First-principles data

ZnSiO3 in Pnma by TASK → computed E_gap 5.7 eV
(111) Co3Ni surface in Pm-3m, 8.0 Å slab by LDA → D(E) averaged from about 0.2 eV below to about 0.2 eV above E_F 1.110 states/eV per atom, largest local magnetic moment (spin contribution) 1.650 μB
Pt9AgCu2 in P4/mmm, In substituting for Ag, 1 in 4 by r2SCAN → D(E) averaged from about 0.4 eV below to about 0.4 eV above E_F 0.790 states/eV per atom
Li2SrAsH in Cmcm, neutral lithium interstitial (Li_i), supercell size: 40 atoms by PBEsol+D3(BJ) → computed largest eigenvalue gap in the neighborhood of the Fermi level 1.167 eV, computed E_gap (HOMO-LUMO) 0.000 eV
In4NAs3 in P21, neutral As vacancy (site 1 of 3), 32-atom cell by PBEsol → computed E_gap (HOMO-LUMO) 0.000 eV
Mn2HfWO8 in Cmmm by PBEsol+SOC (remark: not the ground state; doubtful: the gap is so narrow that the bands may be inverted) → hole effective mass (harmonic mean over directions) 0.651 mₑ
(100) Pd4Ge surface in Cmmm, 8.0 Å slab by LDA → computed E_gap 0.0 eV
(001) MgIn4Ga4 surface in I4/mmm, 9.4 Å slab by PBEsol (remark: doubtful) → D(E) averaged from about 0.2 eV below to about 0.2 eV above E_F 0.359 states/eV per atom